Computed values

compound	system	theory	remark	result
SiH3(NiPr2) on hydroxylated bixbyite Y2O3(111) with 3.1 bridging OH per nm²	molecularly adsorbed at 0.52 per nm²	r2SCAN+rVV10	not checked against measurements	adsorption energy, negative when adsorption is favourable -1.46 eV
tBuSH adsorbed on α-cristobalite SiO2(101) with 4.9 single silanols per nm²	molecularly adsorbed at 0.61 per nm²	RPBE-D3//r2SCAN+rVV10	the same calculation in r2SCAN+rVV10 missed its lab check	adsorption energy, negative when adsorption is favourable -0.56 eV
Ga(NMe2)3 adsorbed on hydroxylated α-Al2O3(0001), with 15.3 bridging OH per nm²	molecularly adsorbed at 0.73 per nm²	r2SCAN+rVV10	not checked against measurements; counts from the monomer, though the vapour can be largely dimers	adsorption energy, negative when adsorption is favourable -1.61 eV
HCl on an otherwise clean Cu(111) surface	molecularly adsorbed at 1.14 per nm²	rev-vdW-DF2	the same calculation in r2SCAN+rVV10 missed its lab check	adsorption energy, negative when adsorption is favourable -0.19 eV
cod adsorbed on Ir(111)	cod: 1,5-cyclooctadiene	optB88-vdW//rev-vdW-DF2	the same calculation in rev-vdW-DF2 missed its lab check	surface binding energy of the adsorbate, Eb (negative if bound) -1.95 eV; E_form using CH4 gas and H2 gas as references 6.17 eV
ClF3/β-Si3N4(0001) adsorption system with site densities of 6.0 per nm² for NH2 and 6.0 per nm² for NH	molecularly adsorbed at 0.67 per nm²	ωB97M-V//r2SCAN+rVV10	not checked against measurements; at best metastable, as a reacted form is lower in r2SCAN+rVV10	adsorption energy, negative when adsorption is favourable -0.77 eV
Si2Cl6 adsorbed on Si(100)-(2×1), with one Cl on each dimer atom	coverage 0.85 per nm², intact	RPBE-D3//r2SCAN+rVV10	not checked against measurements	adsorption energy, negative when adsorption is favourable -0.34 eV
H2 adsorbed on Mo(110) already carrying 12.5 CO adsorbates per square nanometre	surface cell area 1.12 nm²	optB88-vdW//rev-vdW-DF2	the same calculation in rev-vdW-DF2 missed its lab check on clean surfaces	surface binding energy of the adsorbate, Eb (negative if bound) -0.06 eV
atomic F adsorbed on N-terminated ε-TaN(10-11)	-	RPBE//rev-vdW-DF2	the same calculation in rev-vdW-DF2 missed its lab check	surface binding energy of the adsorbate, Eb (negative if bound) -5.84 eV; E_form using HF gas and H2 gas as references -2.16 eV
atomic O adsorbed on fluorinated rutile TiO2(110), with 5.2 terminal F and 5.2 bridging F per nm²	coverage 0.87 per nm²	HSE06-D3//r2SCAN+rVV10	not checked against measurements; depends on the slab's thickness; the surface is metastable, as it has a lower form	adsorption energy, negative when adsorption is favourable -1.03 eV; E_ads (vs. ½ O2) 1.68 eV
SiClI3 adsorbed on Si-terminated PtSi(011) (axes b < a < c)	-	rev-vdW-DF2	this method missed its lab check; a pose with a barely broken bond is lower; some starts fell apart, so it may be short-lived	surface binding energy of the adsorbate, Eb (negative if bound) -0.70 eV; formation energy relative to HCl(g), SiH4(g), HI(g) and H2(g) -3.46 eV
Zr(NMe2)4 adsorbed on fluorinated monoclinic HfO2(-111), with 18.3 F per nm²	coverage 0.76 per nm², intact	ωB97M-V//r2SCAN+rVV10	not checked against measurements; the surface is metastable, as it has a lower form; a bond of the surface opens	adsorption energy, negative when adsorption is favourable -2.93 eV
HF/TiO2-terminated tetragonal SrTiO3(001) (clean)	molecularly adsorbed at 0.83 per nm²	RPBE-D3//r2SCAN+rVV10	not checked against measurements; the real surface's reconstruction is left out; at best metastable, as a reacted form is lower in r2SCAN+rVV10	adsorption energy, negative when adsorption is favourable -0.50 eV
C2H4 bound to the (001) face of β-Mo2N terminated by both molybdenum and nitrogen	-	RPBE//rev-vdW-DF2	the same calculation in rev-vdW-DF2 missed its lab check	surface binding energy of the adsorbate, Eb (negative if bound) -0.49 eV; E_form using CH4 gas and H2 gas as references 1.93 eV
adsorbed SiCl4 on Si-terminated NiSi2(111)	-	RPBE//rev-vdW-DF2	the same calculation in rev-vdW-DF2 missed its lab check	surface binding energy of the adsorbate, Eb (negative if bound) 0.23 eV; energy of formation from HCl(g), SiH4(g) and H2(g) -2.52 eV
SiO adsorbed on Si-terminated tetragonal MoSi2(112)	-	rev-vdW-DF2	this method missed its lab check; the surface itself rearranges	surface binding energy of the adsorbate, Eb (negative if bound) -2.44 eV; energy of formation from H2O(g), SiH4(g) and H2(g) -1.14 eV
O3 on a free-standing MoS2 monolayer	molecularly adsorbed at 0.72 per nm²	r2SCAN+rVV10	not checked against measurements; at best metastable, as a reacted form is lower in r2SCAN+rVV10	adsorption energy, negative when adsorption is favourable -0.27 eV
HCl* on rutile GeO2(110) fluorinated with 5.6 on-top and 5.6 bridging F per nm²	molecularly adsorbed at 0.93 per nm²	r2SCAN+rVV10	not checked against measurements; depends on the slab's thickness	adsorption energy, negative when adsorption is favourable -0.27 eV
AlBr3 adsorbate on W(110)	-	optB88-vdW//rev-vdW-DF2	the same calculation in rev-vdW-DF2 missed its lab check; a pose with a barely broken bond is lower; some starts fell apart, so it may be short-lived	surface binding energy of the adsorbate, Eb (negative if bound) -2.70 eV; formation energy (reference species: Al(s), HBr(g), H2(g)) -5.96 eV
MeSH adsorbed on TiN(111), with a full layer of O in the places of the next N	coverage 1.08 per nm², intact	RPBE	not checked against measurements; the slab relaxes otherwise than in r2SCAN+rVV10; an idealized termination	adsorption energy, negative when adsorption is favourable -0.04 eV
MoO2Cl2 adsorbed on GaN(0001), with NH2 on three in four of the top Ga atoms and NH3 on the rest	coverage 0.95 per nm², intact	HSE06-D3//r2SCAN+rVV10	not checked against measurements; the slab has an unscreened polarization field	adsorption energy, negative when adsorption is favourable -0.81 eV
SiH2Cl2 adsorbed on hydroxylated bixbyite In2O3(111), with 3.4 bridging OH per nm²	coverage 0.56 per nm², intact	RPBE-D3//r2SCAN+rVV10	not checked against measurements; a bond of the surface opens	adsorption energy, negative when adsorption is favourable -1.28 eV
H2 adsorbed on hydroxylated monoclinic ZrO2(-111), with 4.5 bridging OH per nm²	coverage 0.75 per nm², intact	RPBE-D3//r2SCAN+rVV10	not checked against measurements	adsorption energy, negative when adsorption is favourable -0.13 eV
Si2H6 on the fully Si–OH terminated 4H-SiC(0001) surface	molecularly adsorbed at 1.02 per nm²	r2SCAN+rVV10	not checked against measurements; an idealized termination	adsorption energy, negative when adsorption is favourable -0.29 eV